Experiment gives Ag (Fm-3m) a mean surface energy of 1.14 J/m². We ran EAM (force field) on the (0001) face of Ag [No. 166] (21.8 Å slab) and found that its E_surf is 0.90 J m-2.